Computed values

- Ti$_4$Sn$_2$N in I4/mmm, #139: DFT (r2SCAN) plasma frequency 2.72 eV, rms band velocity at the Fermi level 2.51 ×10⁵ m/s, product of electrical resistivity ρ and carrier mean free path λ 18.4 ×10⁻¹⁶ Ω m², ħω_p,min 2.60 eV, maximum plasma energy ħω_p 2.77 eV, best-axis ρλ 18.0 ×10⁻¹⁶ Ω m²
- Hf$_5$Te$_8$ in C2/m, #12: r2SCAN+rVV10 per-atom electron population of the occupied Hf(5d) states 3.0, per-atom electron population of the occupied Te(5s) states 1.7, mean energy of the filled tellurium 5s states measured from the Fermi level -12.08 eV, per-atom electron population of the occupied Te(5p) states 4.4, mean energy of the filled tellurium 5p states measured from the Fermi level -3.72 eV
- Sr$_2$Ag$_4$In$_5$ in Immm, #71: DFT (r2SCAN) B$_0$ 51 GPa
- Sc$_2$N in P6$_3$mc, #186: DFT (r2SCAN) unscreened Drude plasma energy 2.29 eV, minimum principal-axis bare plasma energy ħω_p,min 0.39 eV, ħω of the lowest plasmon 12.76 eV, α$_s$ (opaque sample) 55 %, daylight transmission at 10 nm thickness 54 %, hyperbolic bandwidth 0.00 eV
- MgNi$_6$As$_4$ in P$\bar{6}$m2, #187: DFT (r2SCAN) mean Bader charge on magnesium atoms 1.66 e, mean Bader charge on nickel atoms 0.09 e, mean Bader charge on arsenic atoms -0.54 e
- Zr$_3$Pd$_2$PtIn$_3$ in P$\bar{6}$2m, #189: DFT (r2SCAN) ε$_2$^inter(0.5 eV) 17, ε$_2$^inter(0.75 eV) 28, ε$_2$^inter(1 eV) 23, ε$_2$^inter(1.25 eV) 28, ε$_2$^inter(1.5 eV) 28, ε$_2$^inter(2 eV) 27
- SrSn$_4$Te$_6$ in P1, #1: r2SCAN+rVV10 heat of formation -0.48 eV atom⁻¹
- NaBi2NbO6 in P21/c: DFT (r2SCAN) calculated minimum direct band gap with spin-orbit coupling 2.46 eV
- K$_2$NaIn$_3$Cl$_6$ in C2/m, #12: r2SCAN+rVV10 calculated VBM–CBM gap 2.90 eV
- Ba$_2$SmMoO$_6$ in P$\bar{1}$, #2: r2SCAN+U (remark: 4f levels left out) calculated VBM–CBM gap 0.94 eV
- BaPd4Si2 in P42/mnm: DFT (r2SCAN) atomic volume 17.8 Å³ per atom
- SrFePdAl$_5$ in Imm2, #44: DFT (r2SCAN) atomic volume 18.6 Å³ per atom
- HoMoO4Br in P-1: DFT (r2SCAN) electron effective mass along an axis tilted 9 degrees from [1$\bar{1}$1] 1.6 mₑ, electron effective mass along an axis tilted 16 degrees from [110] 2.0 mₑ, electron effective mass along an axis tilted 11 degrees from [1$\bar{1}$$\bar{1}$] 2.3 mₑ
- Tl3US4 in Cmmm: hybrid DFT (HSE06) calculated direct gap E$_g$^dir 1.02 eV
- Sr$_2$CaGa$_2$ in R$\bar{3}$m, #166: DFT (r2SCAN) atomic volume 30.5 Å³ per atom
- Mg$_3$CuAu$_{12}$ in P4/mmm, #123: DFT (r2SCAN) wavelength of the reflectance dip 470 nm, reflectivity at the dip 49 %